Computed values

formula & symmetry & case & functional & electron conductivity mass m*$_c$ from the HSE06 band structure [m_0] \\
\hline
CsSbO$_2$ & C2/c & - & a thermal average over PBEsol's bands (fitted to HSE06's) & 1.051 \\
RbCsSe & P4/nmm & - & a thermal average over PBEsol's bands (fitted to HSE06's) & 0.298 \\
BeNH & P4/nmm & carriers: electrons & a thermal average over PBEsol's bands (fitted to HSE06's) & 0.498 \\
Ca$_3$TeO$_6$ & R3 & carriers: electrons & a thermal average over PBEsol's bands (fitted to HSE06's) & 0.591 \\
K2LiGaF6 & Fm-3m & carriers: electrons & a thermal average over PBEsol's bands (fitted to HSE06's) & 0.659 \\
CdBaAsI & P$\bar{3}$m1 & carriers: electrons & a thermal average over PBEsol's bands (fitted to HSE06's) & 0.174 \\
NaLiO2 & P63/mmc & carriers: electrons & a thermal average over PBEsol's bands (fitted to HSE06's) & 0.597 \\
CaCdGe2O6 & R3 & carriers: electrons & a thermal average over PBEsol's bands (fitted to HSE06's) & 0.310 \\